Computed values

At the LDA level, the point defect Vac_Al (q = 0) (site 3 of 8) in ordered AlP0.125As0.625Sb0.25 in #8 (32-atom supercell) (remark: doubtful) shows a total spin moment m_s of the cell of 1.047 Bohr magnetons. According to rev-vdW-DF2, Mg6ZnIn2(10-10) in #189 (21.0-Å-thick slab) has a work function φ of 3.99 eV.